Tin replacing nickel in NiSi (Pnma) was studied in PBEsol + defect scattering theory (remark: not checked against measurements; may not be converged with the cell's size), where its Δρ$_{0}$,avg/c in the dilute limit equals 14.1 μΩ cm per at.%. cyclo[CCHCHCHCH]* on Mo(321) was studied in r2SCAN+rVV10//rev-vdW-DF2 (remark: the same calculation in rev-vdW-DF2 missed its lab check), where its E$_{f}$ (vs. CH$_{4}$(g), H$_{2}$(g)) equals 4.08 eV. gaseous CF3CHO (name: trifluoroacetaldehyde) was studied in ωB97M-V without VV10//ωB97X-D3(BJ), where its molecular dipole moment equals 1.74 D and its static isotropic electronic polarizability α$_{iso}$ equals 4.71 Å3. Within LDA, calcium- and hafnium-codoped wurtzite AlN, with 16.7% and 16.7% of cation sites occupied, respectively ((0001) film at +3% biaxial strain, one quasi-random Al32Ca8Hf8N48 cell) (remark: the same calculation in HSE06 missed its lab check) is found to have a theoretical band gap (counting any defect levels) of 1.57 eV.